DFT results

We ran r2SCAN+rVV10 on RuO4 adsorbed on a full inhibitor layer of isopropanol (bound by iPrOH → C3H7O* + ½ H2; 3.4 per nm²) on bare Cu(111) (1.48 nm² cell) (remark: the inhibitors move aside, over an unknown barrier) and found that its shortest O–Cu distance between the molecule and the surface (O in the molecule, Cu in the surface) is 1.95 Å, its precursor Ru height relative to the top of the undisturbed layer (highest heavy atom) is -0.8 Å and its Q_Bader(adsorbate) is -2.08 e.